{"compound": "hexagonal Cu3Pd2Sr", "space_group": "P6/mmm", "system": "(0001) slab, terminated by SrPd2 over 3 Cu", "method": "r²SCAN", "work function [eV]": 3.28}
{"compound": "tetragonal Ho2SbO2", "space_group": "I4/mmm", "system": "(101) slab, terminated by half a plane of Sb over O", "method": "r²SCAN", "work function [eV]": 4.14}
{"compound": "hexagonal BaVSe3", "space_group": "P63/mmc", "system": "(10-10) surface, ending in BaSe over 2 Se", "method": "r²SCAN", "work function [eV]": 4.10}
{"compound": "cubic polonium (Po)", "space_group": "Pm-3m", "system": "(210) slab, terminated by Po over Po", "method": "r²SCAN+rVV10", "work function [eV]": 4.49}
{"compound": "tetragonal Co2LaB2", "space_group": "I4/mmm", "system": "(101) slab, terminated by B over Co", "method": "r²SCAN", "work function [eV]": 4.45}
{"compound": "monoclinic Hg2Ge2AsP3", "space_group": "C2", "system": "(20-1) slab, terminated by P over Ge", "method": "r²SCAN", "work function [eV]": 5.44}
{"compound": "tetragonal Ni2La3As2N3", "space_group": "I4/mmm", "system": "(001) slab, terminated by LaN over N", "method": "r²SCAN", "work function [eV]": 1.86}
{"compound": "rutile vanadium dioxide", "system": "(101) slab, terminated by O over V", "method": "r²SCAN", "work function [eV]": 5.17, "lab value": "VO2 (P21/c): work function = 4.81 eV"}
{"compound": "hexagonal In4Pt3Sr2", "space_group": "P-62m", "system": "(21-30) slab, terminated by 2 Sr (out of Sr2Pt) over Pt, In (out of SrPtIn), Pt (out of SrPtIn), In, Pt, In, In (out of PtIn), PtIn (out of PtIn2), In, In, 2 In, Pt and Sr", "method": "r²SCAN", "work function [eV]": 3.08}
{"compound": "rhombohedral TaCa3O6", "space_group": "R-3", "system": "(11-20) slab, terminated by O over 2 Ca", "method": "r²SCAN", "work function [eV]": 4.59}
{"compound": "cubic Y4Si3", "space_group": "I-43d", "system": "(211) slab, terminated by Y over Si", "method": "r²SCAN", "work function [eV]": 2.78}
{"compound": "ErZnAl", "space_group": "P63/mmc", "system": "(10-10) surface, ending in half a plane of Er over ZnAl", "method": "r²SCAN", "work function [eV]": 3.26}
{"compound": "AuBe5-type Ni5Hf", "system": "(100) slab, terminated by 2 Ni over Hf", "method": "r²SCAN", "work function [eV]": 4.61}
{"compound": "Sc2PdCu", "space_group": "P4/mmm", "system": "(001) surface, ending in Pd over Sc", "method": "r²SCAN", "work function [eV]": 4.34}
{"compound": "layered perovskite Sr2RuO4", "space_group": "I4/mmm", "system": "(001) surface, ending in O over Sr", "method": "r²SCAN", "work function [eV]": 2.39}
{"compound": "tetragonal PdNbZr2", "space_group": "P4/mmm", "system": "(100) slab, terminated by NbPd over 2 Zr", "method": "r²SCAN", "work function [eV]": 3.79}
{"compound": "rhombohedral Rh3Se8", "space_group": "R-3", "system": "(10-11) slab, terminated by 2 Se over Rh", "method": "r²SCAN", "work function [eV]": 5.44}
{"compound": "bismuth ruthenate pyrochlore", "system": "(110) slab, terminated by 2 O over BiRu", "method": "r²SCAN", "work function [eV]": 4.38}
{"compound": "SmRhSi3", "space_group": "I4mm", "system": "(101) surface, ending in half a plane of Sm over Si", "method": "r²SCAN", "work function [eV]": 3.18}
{"compound": "tetragonal PtCaAs", "space_group": "I4_1md", "system": "(001) slab, terminated by Ca over As, Pt, Ca, As, Pt, Ca, As and Pt", "method": "r²SCAN", "work function [eV]": 2.24}
{"compound": "Ag3O", "space_group": "P-31m", "system": "(10-11) surface, ending in Ag over O", "method": "r²SCAN", "work function [eV]": 5.03}
{"compound": "hexagonal La5Sb3Br", "space_group": "P6_3/mcm", "system": "(0001) slab, terminated by La2Br over La3Sb3", "method": "r²SCAN+rVV10", "work function [eV]": 2.50}
{"compound": "triclinic Zr23S32", "space_group": "P1", "system": "(010) slab, terminated by S (out of Zr6S8) over Zr4S6 (out of Zr5S8) and S", "method": "r²SCAN", "work function [eV]": 4.53}
{"compound": "tetragonal CuYAs2", "space_group": "P4/nmm", "system": "(001) slab, terminated by half a plane of As over Y", "method": "r²SCAN", "work function [eV]": 5.10}